DFT results

Heusler ScPt2In (111) (top layer half a layer of In, then Pt) was studied in DFT (r2SCAN), where its directionally averaged tensile surface stress equals 1.4 N/m.

Within DFT (r2SCAN), hexagonal V3AsTe3 (11-20) (space group No. 176) (top layer half a layer of As, then V) is found to have a directionally averaged tensile surface stress of 0.6 N/m.